Simulation summary

formula & space group & case & method & remark & result \\
\hline
MgZnO2 & Pmc21 & Ga on Mg's site, an ordered alloy & DD-RSH-CAM + a hydrogenic model with r2SCAN's band mass & the host's gap may be too wide; this method missed its lab check & (+/0) defect level above the top of the valence band 5.65 eV; (+/0) defect level below the bottom of the conduction band 0.08 eV \\
Cr adatom on freestanding monolayer 1T-HfS$_{2}$ & - & - & r2SCAN+rVV10 + SOC & such values missed their lab check & (2+/+) defect level above the top of the valence band 0.06 eV; (2+/+) defect level below the bottom of the conduction band 1.50 eV; (+2/+1) charge transition level relative to the vacuum level -6.58 eV; (+/0) defect level above the top of the valence band 1.28 eV; (+/0) defect level below the bottom of the conduction band 0.28 eV; (+1/0) charge transition level relative to the vacuum level -5.36 eV \\
bixbyite yttrium oxide & - & $\mathrm{Hf_{Y}}$-$\mathrm{Al_{Y}}$, charge 0, spin 1/2, on the Y site with 6 O at a mean 2.28 Å and the Y site with 6 O at a mean 2.28 Å, about C1 symmetry, nucleus: Al with 4 O at 1.81 to 1.88 Å, part of the defect, 3.37 Å from the atom with the most spin & r2SCAN on HSE06 geometries & - & ²⁷Al C$_{Q}$ 13.3 MHz; net unpaired spin inside the atomic Voronoi polyhedron 0.003 electrons \\
single Pt adatom on monolayer h-BN under 3% of biaxial tension & - & - & r2SCAN+rVV10 & this method missed its lab check on barriers & surface migration energy by the hopping mechanism, easiest direction 0.715 eV \\
anatase (titanium dioxide) & - & $\mathrm{Va_{Ti}}$ center, overall spin moment 2 μB when the defect charge is 0, 1 μB when it is -1, metastable arrangement when it is -1 & HISS & one charge is never the lowest (negative U) & configuration coordinate displacement ΔQ for the 0/-1 transition 3.50 amu^½ Å; ΔR$_{max}$ between charge states 0 and -1 0.56 Å \\
amorphous SiO2 between Mo(110) electrodes with 1.8 more O per nm² & - & O atom (bonded to 2 Si at 1.62 Å and 1 La at 2.91 Å; bonded to the added La; 3.8 Å into the amorphous SiO2 from the electrode's outer plane) at La on Mo's site (1.6 Å into the amorphous SiO2 from the electrode's outer plane) in a stack & r2SCAN ΔSCF & atoms' shifts narrowly missed their lab check; one small model of the interface; the stack has a lower, rebuilt form; includes a wider rearrangement of the stack; atoms move off their sites; the oxide's binding energies are probably too high & O 1s XPS peak position in binding energy (E$_{F}$ = 0, calibrated to one measured peak) 533.08 eV \\
amorphous InZnO_x (In/Zn = 1/2) & - & O atom (of a hydroxyl; neighbours Zn at 2.07 Å (which has 4 O), In at 2.16 Å (5 O), In at 2.20 Å (6 O); H at 0.966 Å; 0.97 Å from the defect) at interstitial H (charge +1; as a hydroxyl; nearest metals Zn at 2.5 Å, Zn at 2.6 Å, In at 2.6 Å, In at 2.6 Å and Zn at 2.8 Å), broadening of 1 eV, energy axis shifted so the ZnO peak matches experiment & LAK with a full core hole on r2SCAN geometries & such values missed their lab check; a learned potential made the glass & O K-edge absorption threshold (taken at a cross-section of 0.25 Mb) 533.11 eV; center of gravity of the O K-edge absorption from 528 to 548 eV 539.36 eV; E$_{peak}$ (O K-edge XAS, peak 1 of 2) 535.9 eV; photon energy of O K-edge absorption peak 2 of 2 538.9 eV \\
aqueous-phase hydrolysis of the Si-O linkage by H$_{3}$O⁺ in the Si(CH$_{3}$)(OH)$_{2}$-OSiH$_{3}$ cluster representing a low-κ organosilicate dielectric & - & 6 additional explicit water molecules, 1 M etchant, associative mechanism & ωB97M-V/SMD//B3LYP-D4 & this method missed its lab check; probably too high, as the hydronium must stay beside the bond & ΔE‡_elec(gas) contribution to ΔG‡ (25 °C) -29.4 kJ/mol; contribution of implicit solvation to the free energy of activation at 25 °C 45.8 kJ/mol; ZPE part of the Gibbs barrier (25 °C) 6.6 kJ/mol; thermal enthalpy part of the Gibbs energy barrier at 25 °C -0.1 kJ/mol; contribution of the entropy of activation to ΔG‡ at 25 °C (−TΔS‡) 51.8 kJ/mol \\
GaN(10$\bar{1}$0) with a 1:1 F:Ga and 1:1 H:N top-layer termination, after HF adsorption of 8.1 nm⁻² & - & 0.99 nm² supercell & r2SCAN+rVV10 & a rebuilt layer, which a real surface needn't reach & E$_{v}$ of the slab's upper half relative to E$_{vac}$ -8.55 eV; lowest unoccupied eigenvalue of the upper half of the slab, aligned to the vacuum level -5.54 eV \\
hydrogen-terminated germanium (100)-(2×1) with one hydrogen atom at each end of every dimer & - & band of the skeletal bend at N bonded to two C and Ge (mixed with the skeletal bend at Ge bonded to three Ge and N; the higher in wavenumber of 2 such; one mode per cell) at the reacting site after the step Ge-H* + Hf(NEtMe)4 → Ge-NEtMe* + HfH(NEtMe)3, 1.3 nm² surface cell & rev-vdW-DF2 & the product may have lower forms & ν̃_harm 361 cm⁻¹ \\
gas-phase reaction MoCp2 + C6H5OH → MoH(OC6H5)Cp2 & - & second reactant: a molecular model of a phenolic hydroxyl; surface modeled: an oxidised carbon mask, or a resist & PBE0-D3(BJ)//ωB97X-D3(BJ) & not checked against measurements & H(TS) − H(separated reactants) at 298 K on the singlet (S = 0) surface 33.6 kJ/mol \\
Mo(110) with 0.9 Cl per nm² on its terrace & - & etch step *MoOCl + *Cl → MoOCl2(g) (the Mo is an adatom, and takes Cl from the terrace), 1.12 nm² cell & rev-vdW-DF2//r2SCAN+rVV10 & not checked against measurements & energy of reaction forming the adsorbed product, lowest-energy structure found 0.61 eV \\
amorphous HfO2 with 6.7 OH per nm² & - & C atom (bonded to 3 H and C; one of 3 alike) of intact adsorbed tBuOH, coverage 0.84 per nm² & PBEsol ΔSCF on r2SCAN+rVV10 geometries & its lab check passed, but had no case like this; one small patch, and a learned potential made the glass & C 1s BE (vs. E$_{vac}$ of the adsorbate-free surface, one-point calibration to experiment) 289.68 eV \\
Si$_{3}$Ge (P-4m2) at a substitutional Tl doping level of 1.5×10²¹/cm³ (12.5% of Ge positions) & - & ordered-alloy model, periodic arrangement of neutral dopant atoms, cell size and shape as in the undoped r2SCAN bulk & DFT-r2SCAN & the same calculation in HSE06 missed its lab check & spin-orbit correction to the optical mass of the rigid-band host at equal hole concentration 2 % \\
a free-standing (001) film of 6 cation layers cut from monoclinic (P21/c) Hf0.5Zr0.5O2 & - & Hf and Zr in alternate planes, 2×1 cell, bare, doped with 1 Ba for Hf and 1 O vacancy per 53 Å² cell, dopants in the middle layers & r2SCAN+rVV10 & not checked against measurements & solution energy per Ba, taking up rock-salt BaO and giving off monoclinic HfO$_{2}$ 1.503 eV per Ba \\
alpha-cristobalite SiO$_{2}$ (101) surface carrying 4.9 × 10¹⁴ single silanols/cm² & - & band of the O-H stretch of OH bonded to Si (one mode per cell) at the reacting site before the step O-SiMe3* + WF6 → O-WF5* + SiMe3F (earlier: SiMe3(NMe2) binds at O-H and loses NMe2 as HNMe2), 1.6 nm² surface cell & rev-vdW-DF2 & such values missed their lab check in r2SCAN+rVV10 & ν̃_harm 3653 cm⁻¹ \\
zinc-blende gallium phosphide & - & $\mathrm{Cd_{Ga}}$-$\mathrm{Cd_{Ga}}$, charge -1, spin 1/2, about C2v symmetry, nucleus: P with 3 Ga at 2.33 to 2.35 Å and 1 Cd at 2.53 Å, 3.92 Å from the atom with the most spin, mean of 2 alike & r2SCAN on HSE06 geometries & the isotropic part lacks core polarization & ³¹P isotropic hyperfine interaction a$_{iso}$ 86.9 MHz; anisotropic part of the ³¹P hyperfine tensor, (A∥ − a$_{iso}$)/2 44.6 MHz \\
fluorinated ZnO(10$\bar{1}$0) (wurtzite) with F at 11.9 per nm² & - & F atom (in F6W; bonded to W, and to Zn of the surface; one of 3 alike) of reacted WF6 (split into F5W (on O and Zn) and F (on Zn)), surface concentration Γ = 0.75 nm⁻² & r2SCAN ΔSCF on r2SCAN+rVV10 geometries & not checked against measurements; the surface is metastable, as it has a lower form; other products may be lower & ΔBE(F 1s) vs. F bonded to W in WF$_{6}$(g) -1.31 eV; initial-state contribution to the F 1s core-level shift relative to F bonded to W in gas-phase WF$_{6}$ -0.08 eV; F 1s core-level shift minus its initial-state part, relative to F bonded to W in gas-phase WF$_{6}$ -1.23 eV \\
fully CH$_{3}$-capped Si(111) (1:1 ratio of CH$_{3}$ to top-layer Si) & - & etch step (*Si)3Si(CH3) + HCl(g) → (*Si)3SiCl + CH4(g) (HCl replacing CH3), cell area 1.15 nm² & r2SCAN+rVV10 & its k-points omit Γ, so the gap may be too wide & computed band gap of the thin slab before the reaction step, including surface states 1.38 eV; computed band gap of the thin slab at the transition state, including surface states 1.08 eV; computed E$_{LUMO}$ − E$_{HOMO}$ of the reacted thin slab (surface states counted, any gas product removed) 1.38 eV \\
F⁻ attack on the Si-Si bond of SiH$_{2}$-SiH$_{2}$ in the ring SiH$_{2}$(SiH$_{2}$)$_{5}$ in aqueous solution (amorphous-silicon cluster model) & - & 3 additional explicit waters, etchant concentration 1 mol/L, associative mechanism, alternative to the lowest-energy path located & PBE0-D3(BJ)/SMD//B3LYP-D4 & this method missed its lab check; rough, as a constrained structure stands in for a saddle & effective activation Gibbs energy at 25 °C (maximum rise above the lowest preceding minimum, reactants included) 102.8 kJ/mol \\
amorphous GaF3 & - & reaction Ga(Me2amd)3* → Ga vacancy + Ga(Me2amd)3(g) (Me2amd = N,N'-dimethylacetamidinate) at a top Ga atom (originally bonded to 5 F), 1.39 nm² cell & r2SCAN+rVV10 & not checked against measurements; a state may be metastable; crowded by its periodic images; one site of one small amorphous model & desorption energy (E$_{des}$) of the etch product 4.01 eV \\
inverse spinel zinc orthostannate & P4$_{1}$22 & $\mathrm{W_{Zn}}$ center, substitutional site 4a, coordination number 6 with O ligands, mean bond length at the site 2.13 Å & DFT-HSE06 & a lower state may be missing & emission FWHM at 300 K for electron capture in charge state +4 0.64 eV \\
amorphous InGaZnO_x (In/Ga/Zn molar ratio 10/1/1) & - & O atom (bonded to 3 In at 2.05 to 2.11 Å), no defects, quench #5 & LAK on r2SCAN geometries & such values missed their lab check; a learned potential made the glass & ¹⁷O quadrupolar coupling constant C_Q 4.25 MHz \\
splitting of an acac ligand from adsorbed Rh(acac)3, giving adsorbed Rh(acac)2 and co-adsorbed acac, on the rhodium (211) surface precovered with 5.6 NH per square nanometre & - & 1.78 nm² cell, acac: acetylacetonate & optB88-vdW//rev-vdW-DF2 & the same calculation in rev-vdW-DF2 missed its lab check on clean surfaces' barriers; DFT didn't follow the whole path; it binds differently on the clean surface; the clean surface's value is doubtful & change in apparent activation energy relative to the clean surface, both measured from the gas phase 1.50 eV \\